First-principles data

formula, symmetry, case, lab value, theory, remark, computed E_gap [eV]
TiCrAs2, P-3m1, using the CrHfAs2 cell parameters, -, PBEsol+DMFT, -, 0.00
HfSi2GeO8, Cmm2, -, -, HSE, -, 4.65
Y3Si, Pm-3m, -, -, OFR2, -, 0.00
Pt2Cu2AsPS4, Cm, -, -, HSE, doubtful, 0.70
WRb3O3F3, R3, shear strain of +3% between the [1-100] and [11-20] directions, -, HSE, -, 6.16
RhLaP, P63/mmc, -, "RhLaP (phase not stated): band gap = 0 eV (a metal, no gap)", sX-LDA, -, 0.00
TiNi3Cu2, P4/mmm, -, -, r2SCAN+SOC, -, 0.00
Co4NbV3, I4/mmm, -, -, optPBE-vdW, -, 0.00